Calculated properties

When Ga2SeS (P3m1, No. 156) (P3m1 ordering, 33% unlike pairs) is calculated with PBE+D4 (remark: doubtful: it includes the strain energy of another functional's geometry), the ΔE relative to the P-6m2 ordered structure (33% unlike pairs) is -0.578 meV/atom.

When Al2SeS (P3m1, No. 156) (P3m1 ordering, 33% unlike pairs) is calculated with MACE-MPA-0 (machine-learned potential) (remark: doubtful: it includes the strain energy of another functional's geometry), the ΔE relative to the P-6m2 ordered structure (33% unlike pairs) is 0.162 meV/atom.